zircon (ZrSiO₄), Al-for-Si substitution paired with the O vacancy, ground-state structure at each charge state q; DD-r2SCAN (remark: the supercell may bias an open shell's anisotropy; not checked against measurements); lowest principal elastic dipole moment at charge +2 and EF = Ev (positive sign: defect expands the lattice): 2.4 eV; intermediate principal component of the defect elastic dipole in charge state +2, Fermi energy at the valence-band maximum, positive for a defect that expands the host: 5.2 eV; largest principal elastic dipole component, q = +2, Fermi level referenced to and set at the VBM (positive sign for lattice dilation): 17.4 eV